Calculated properties

According to transition-state theory on rev-vdW-DF2//r2SCAN+rVV10, Hf(NO3)4 adsorbed on a full inhibitor layer of acetic acid (bound by AcOH + OH* → C2H3O2* + H2O; 6.7 per nm²) on a-HfO2 slab with 6.7 surface OH per nm² (A = 1.19 nm², P = 10 Pa) (remark: not checked against measurements; one patch of a glass that a learned potential made; with estimated vibrations) has a log10 θ_eq of the intact molecule at 250 °C, neglecting reactions of -2.4.
According to transition-state theory on rev-vdW-DF2//r2SCAN+rVV10, tetrakis(dimethylamido)hafnium adsorbed on a full inhibitor layer of CF3C2H4SH (bound by CF3C2H4SH → C3H4SF3* + ½ H2; 6.1 per nm²) on clean W(110) (A = 1.48 nm², P = 10 Pa) (remark: not checked against measurements; with estimated vibrations) has a log10 θ_eq of the intact molecule at 250 °C, neglecting reactions of -11.2.
According to transition-state theory on optB88-vdW//r2SCAN+rVV10, tetrakis(dimethylamido)hafnium adsorbed on a full inhibitor layer of isopropanol (bound by iPrOH → C3H7O* + ½ H2; 3.4 per nm²), less one molecule per cell, on clean Cu(111) (A = 1.48 nm², P = 10 Pa) (remark: not checked against measurements; with estimated vibrations) has a log10 θ_eq of the intact molecule at 250 °C, neglecting reactions of -5.2.
According to transition-state theory on optB88-vdW//r2SCAN+rVV10, tricarbonyl(1,3-cyclohexadiene)ruthenium adsorbed on a full inhibitor layer of 3-hexyne (bound by hexyne → C6H9* + ½ H2; 2.8 per nm²), less one molecule per cell, on bare TiN(100) (1.78 nm² cell, gas at 10 Pa) (remark: not checked against measurements; with estimated vibrations) has a log10 θ_eq of the intact molecule at 250 °C, neglecting reactions of -5.4.
According to transition-state theory on optB88-vdW//r2SCAN+rVV10, H2 adsorbed on β-Si3N4(0001) with 6.0 OH and 6.0 NH per nm², carrying the product of O-H* + Ru(EtCp)(NC4H4) → O-Ru(EtCp)* + pyrrole (A = 1.50 nm², P = 10 Pa) (remark: not checked against measurements; the slab has a lower form) has a log10 θ_eq of the intact molecule at 250 °C, neglecting reactions of -6.0.
According to transition-state theory on rev-vdW-DF2//r2SCAN+rVV10, tris(acetylacetonato)ruthenium adsorbed on a full inhibitor layer of bis(dimethylamino)dimethylsilane (bound by SiMe2(NMe2)2 → SiC6H17N2* + ½ H2; 1.9 per nm²) on clean Ru(0001) (A = 1.57 nm², P = 10 Pa) (remark: not checked against measurements; with estimated vibrations) has a log10 θ_eq of the intact molecule at 250 °C, neglecting reactions of -7.5.
At the transition-state theory on optB88-vdW//r2SCAN+rVV10 level, tricarbonyl(trimethylenemethane)ruthenium adsorbed on a full inhibitor layer of ethanol (bound by EtOH + OH* → C2H5O* + H2O; 5.7 per nm²) on wurtzite CoO(0001) with 5.7 bridging OH per nm² (a model of native cobalt oxide) (A = 1.40 nm², P = 10 Pa) (remark: not checked against measurements; this method nearly closes the oxide's gap; with estimated vibrations) shows a log10 θ_eq of the intact molecule at 250 °C, neglecting reactions of -9.7.
According to transition-state theory on HSE06-D3(BJ)//r2SCAN+rVV10, tricarbonyl(2,3-dimethylbutadiene)ruthenium adsorbed on 4H-SiC(0001), with one OH on each top Si atom (0.98 nm² cell, gas at 10 Pa) (remark: not checked against measurements; on the hexagonally stacked one of this polytype's two terraces) has a log10 θ_eq of the intact molecule at 250 °C, neglecting reactions of -9.0.
According to transition-state theory on r2SCAN+rVV10, HfCl4 adsorbed on a full inhibitor layer of pyridine (bound by pyridine → C5H4N* + H*; 2.0 per nm²) on amorphous MoO3 with an OH density of 4.1 nm⁻², as a model of native Mo oxide (A = 1.46 nm², P = 10 Pa) (remark: not checked against measurements; its electronic state is in doubt; one patch of a glass that a learned potential made; with estimated vibrations) has a log10 θ_eq of the intact molecule at 250 °C, neglecting reactions of 0.0.
According to transition-state theory on optB88-vdW//r2SCAN+rVV10, H2 adsorbed on a full inhibitor layer of CF3COOH (bound by CF3COOH + OH* → C2O2F3* + H2O; 3.4 per nm²) on amorphous SiO2 with 4.1 OH per nm² (1.45 nm² cell, gas at 10 Pa) (remark: r2SCAN+rVV10 missed its lab check on layers' densities and losses; one patch of a glass that a learned potential made; the slab has a lower form) has a log10 θ_eq of the intact molecule at 250 °C, neglecting reactions of -6.7.